According to r²SCAN, Zn segregated at the Σ3 (112)[1$\bar{1}$0] symmetric tilt grain boundary in fcc Cu (Cu-site substitution at the site of greatest compression, GB area per solute 0.63 nm²) (remark: this method missed its lab check) has an E$_{seg}$ relative to a substitutional site in bulk Cu (negative if bound) of 0.04 eV.